DFT results

Q: What does PBEsol give for GaAl₂Sb₃ (I-4m2, No. 119) (-1% uniaxial strain along [001])?
A: The a is 4.370 angstrom, the c is 18.22 angstrom, the volumetric mass density is 4.667 g/cm³, the average distance from each atom to its closest neighbor is 2.659 angstrom, the shortest bond length from Al to its first coordination sphere is 2.664 angstrom and the longest Al bond length in the first coordination shell is 2.666 angstrom.

Task: estimate the rev-vdW-DF2 result for Ge₂SbGaTe₅ (P3m1, No. 156) (+0.5% biaxial strain in the (0001) plane).
Answer: a 4.216 angstrom, c 16.61 angstrom, volumetric mass density 6.330 g/cm³, average distance from each atom to its closest neighbor 2.932 angstrom, shortest bond length from Ga to its first coordination sphere 2.794 angstrom and longest Ga bond length in the first coordination shell 3.093 angstrom